DFT results

When N on O's site near the interface of amorphous SiO2 on amorphous InGaZnO4 (1.1 Å into the amorphous InGaZnO4 from interface 2) is calculated with TASK (remark: one site in one model; shallow levels aren't counted; the defect moves or rebonds away from this site; includes a wider rearrangement of the stack; a more oxidized form may be more stable; a charge that is stable in HSE06 wasn't tried in r2SCAN), the equilibrium charge state for EF = E_VBM of a-InGaZnO4 is 5 e and the charge state of lowest formation energy at the conduction band minimum of amorphous InGaZnO4 is -1 e. When an O vacancy with added NH near the interface of amorphous Al2O3 on amorphous InGaZnO4 (0.2 Å into the amorphous InGaZnO4 from interface 1) is calculated with TASK (remark: one site in one model; shallow levels aren't counted; the passivant doesn't stay bonded at the defect; includes a wider rearrangement of the stack; a more oxidized form may be more stable), the equilibrium charge state for EF = E_VBM of a-InGaZnO4 is 6 e. We ran TASK on defect complex of an oxygen vacancy and an added hydrogen atom near the a-HfO2/a-InGaZnO4 heterointerface (6.3 Å into the a-InGaZnO4 from interface 1) (remark: one site in one model; shallow levels aren't counted; the passivant doesn't stay bonded at the defect; includes a wider rearrangement of the stack; its depth differs with its charge) and found that its equilibrium charge state for EF = E_VBM of a-InGaZnO4 is 3 e and its charge state of lowest formation energy at the conduction band minimum of amorphous InGaZnO4 is 1 e.